We ran rev-vdW-DF2 on the reaction W((CH3)3CN)(N(CH3)2)* → W((CH3)3CN)* + N(CH3)2* on Si-terminated tetragonal WSi2(112) and found that its stretched W-N bond length in the TS geometry (bond breaking) is 3.10 Å, its rigid-slab imaginary frequency at the first-order saddle point, given as a positive number is 20 cm-1, its Q_ads^TS (Bader, net) is -0.41 e and its ΔE_ZPE‡ for the forward reaction is -0.04 eV.

When bond scission in adsorbed WO(N(CH3)2) yielding the adsorbates WO and N(CH3)2 on the W(110) facet is calculated with rev-vdW-DF2, the stretched W-N bond length in the TS geometry (bond breaking) is 3.00 Å, the rigid-slab imaginary frequency at the first-order saddle point, given as a positive number is 203 cm-1, the Q_ads^TS (Bader, net) is -1.02 e and the ΔE_ZPE‡ for the forward reaction is -0.05 eV.